Calculated properties

With HSE, we obtain for a Br substitutional on As in zincblende indium(III) arsenide in F-43m, No. 216 (in the q = +2 charge state) a shortest Br–In distance around Br (×4) of 2.98 Å and a stretching force constant between bromine and each of its 4 nearest indium atoms of 0.2 eV/Å².